hexagonal Ge$_{2}$VN$_{4}$ (P6$_{3}$/mmc, no. 194) was studied in r²SCAN, where its mass per unit volume equals 5.33 g/cm3, its energy relative to competing phases equals 110 meV per atom, its cohesive energy equals 4.90 eV atom⁻¹ and its total DOS at the Fermi energy equals 0.02 per eV per atom.
The (101) surface of Ti4Mn2InSn (P-4m2) was studied in r²SCAN, where its specific surface energy equals 1.80 J/m².
monoclinic Ga$_{2}$RuO$_{5}$ (C2/c, no. 15) was studied in r²SCAN, where its mass per unit volume equals 6.69 g/cm3, its energy relative to competing phases equals 66 meV per atom and its cohesive energy equals 4.96 eV atom⁻¹.
The (01-18) surface of Fe9Si (R-3m) was studied in r²SCAN, where its specific surface energy equals 2.46 J/m².
the cubic Mn$_{3}$GaN (310) surface (Pm$\bar{3}$m, no. 221) was studied in r²SCAN, where its work function Φ equals 3.97 eV.
Within r2SCAN+rVV10, rhombohedral Cu$_{3}$Ge$_{2}$Sb$_{5}$ (R$\bar{3}$m, no. 166) is found to have a calculated band-gap energy of 0.00 eV.
Within r²SCAN, GaAlB2O6 (C2/c) is found to have a bulk modulus B$_{0}$ of 255 GPa.
Within r²SCAN, tetragonal SrLa$_{5}$Ni$_{2}$N$_{6}$ (P4mm, no. 99) (remark: the magnetic order is undecided) is found to have a magnetic moment of 0.09 μB per atom.